With r2SCAN meta-GGA, we obtain for the V_{O}–Zr_{Hf} center in monoclinic hafnia in P2_1/c, No. 14 (O site with Hf coordination number 4 and average bond distance 2.20 Å, supercell moment 1 μB for charge -1, 0 μB for charge -2) (remark: the spin is unsure; one charge would lose its carrier to a band; such energies were too low in their lab check) a vertical photoionization energy (electron release from charge -2) of 0.43 eV. Calculations on the V_{O}–S_{O} center in alpha-quartz silicon dioxide (M_tot = 1 μ_B at q = -1, M_tot = 0 μ_B at q = -2, metastable state at q = -2) with DD-r2SCAN (remark: the same atoms are lower as another defect; such values missed their lab check) yield a vertical photoionization energy (electron release from charge -2) of 2.91 eV and a vertical emission energy if radiative (hole capture at charge -2) of 7.67 eV. Calculations on the point defect Ge_{Si} in beta-silicon nitride (spin state with total moment 1 μB for defect charge -1 and 0 μB for defect charge -2) with r2SCAN meta-GGA (remark: one charge is never the lowest (negative U); it has rearranged away from the named sites; such energies were too low in their lab check) yield a vertical photoionization energy (electron release from charge -2) of 3.51 eV and a vertical emission energy if radiative (hole capture at charge -2) of 1.47 eV. With r2SCAN meta-GGA, we obtain for a vacancy of Zr in monoclinic ZrO2 in P21/c (net spin 1 μB at charge -1 and 0 μB at charge -2, in a metastable form at charge -1) (remark: one charge is never the lowest (negative U); the host also self-traps holes; such energies were too low in their lab check) a vertical photoionization energy (hole release from charge -1) of 2.69 eV.